When cubic TiHfZn4 (F-43m, #216) is calculated with MACE-MPA-0 (machine-learned potential), the enthalpy of formation is -0.20 eV/atom.
When cubic Sr6SnSiNF (F-43m, #216) is calculated with PBEsol, the enthalpy of formation is -1.11 eV/atom.
We ran WC on tetragonal MgCd4S3Te2 (I-4m2, #119) (remark: doubtful: it includes the strain energy of another functional's geometry) and found that its enthalpy of formation is -0.59 eV/atom.
When AuGaS2 (Cc) is calculated with PBEsol, the enthalpy of formation is -0.42 eV/atom.